According to rev-vdW-DF2 on r2SCAN+rVV10 geometries, the reaction Si-F + H2O → Si-OH + HF of one molecule with one Si-F bond in FSG (SiOF) with 7 at.% F (modeled as Si36F8O68) (at one 1.58 Å bond picked as typical, with the attacked Si bonded to F at 1.58, O at 1.60, O at 1.61 and O at 1.61 Å, and the leaving F to 1 Si) (remark: not checked against measurements; the glass is a bond-switching model) has a ΔE(free molecule + empty glass → pre-reaction complex) of 0.13 eV. According to r2SCAN+rVV10, the reaction Si-CH3 + H2O → Si-OH + CH4 of one molecule with one Si-CH3 bond in porous organosilicate glass (SiCOH) with two methyl groups to three Si (modelled as Si27C18O45H54) (at one 1.84 Å bond picked for a low transition state, with the attacked Si bonded to 3 O and 1 C, and the leaving C to 3 H and 1 Si at angles of 110°, 111° and 111° to the bond) (remark: not checked against measurements; the glass is a bond-switching model; includes a lasting rearrangement of the glass) has a ΔE(free molecule + empty glass → pre-reaction complex) of -0.37 eV. At the r2SCAN on r2SCAN+rVV10 geometries level, the reaction Si-H + H2 → Si-H + H2 of one molecule with one Si-H bond in non-crystalline SiCN hydrogenated to 39 at.% H (cell formula Si36N22C28H54) (at one 1.48 Å bond picked for a low transition state, with the attacked Si bonded to 1 H and 3 C, and the leaving H to 1 Si) (remark: not checked against measurements; the glass is a bond-switching model) shows a ΔE(free molecule + empty glass → pre-reaction complex) of 0.29 eV. According to PBE0-D3(BJ) on r2SCAN+rVV10 geometries, the reaction Si-C + H2 → Si-H + H-C of one molecule with one Si-C bond in amorphous silicon oxycarbide with 9% C and no H (modelled as Si42C10O64) (at one 1.89 Å bond picked as typical, with the attacked Si bonded to 3 O and 1 C, and the leaving C to 4 Si at angles of 107°, 114° and 117° to the bond) (remark: not checked against measurements; the glass is a bond-switching model) has a ΔE(free molecule + empty glass → pre-reaction complex) of -0.15 eV. According to r2SCAN on r2SCAN+rVV10 geometries, the reaction Si-C + HCl → Si-Cl + H-C of one molecule with one Si-C bond in Si32C16O48H32 supercell representing OSG (SiCOH) with one CH2 bridge per three oxygen bridges (at one 1.87 Å bond picked for a low transition state, with the attacked Si bonded to 2 O and 2 C, and the leaving C to 2 H and 2 Si at angles of 108°, 108° and 120° to the bond) (remark: not checked against measurements; the glass is a bond-switching model) has a ΔE(free molecule + empty glass → pre-reaction complex) of -0.09 eV. At the r2SCAN on r2SCAN+rVV10 geometries level, the reaction Si-O + NH3 → Si-NH2 + H-O of one molecule with one Si-O bond in SiO2 glass (at one 1.65 Å bond picked for a low transition state and for a low product, with the attacked Si bonded to 4 O, and the leaving O to 2 Si at an angle of 157° to the bond) (remark: not checked against measurements; a learned potential made the glass) shows a ΔE(free molecule + empty glass → pre-reaction complex) of -0.06 eV. According to rev-vdW-DF2 on r2SCAN+rVV10 geometries, the reaction Si-CH3 + HCl → Si-Cl + CH4 of one molecule with one Si-CH3 bond in Si40C44H60 model of a-SiC:H at 42 at% H (at one 1.87 Å bond picked for a low transition state, with the attacked Si bonded to 1 H and 3 C, and the leaving C to 3 H and 1 Si at angles of 107°, 112° and 114° to the bond) (remark: not checked against measurements; the glass is a bond-switching model) has a ΔE(free molecule + empty glass → pre-reaction complex) of 0.00 eV. At the rev-vdW-DF2 on r2SCAN+rVV10 geometries level, the reaction Si-O + NH3 → Si-NH2 + H-O of one molecule with one Si-O bond in Si4O5N2 glass (at one 1.61 Å bond picked as typical, with the attacked Si bonded to 3 O and 1 N, and the leaving O to 2 Si at an angle of 149° to the bond) (remark: not checked against measurements; a learned potential made the glass) shows a ΔE(free molecule + empty glass → pre-reaction complex) of 0.39 eV.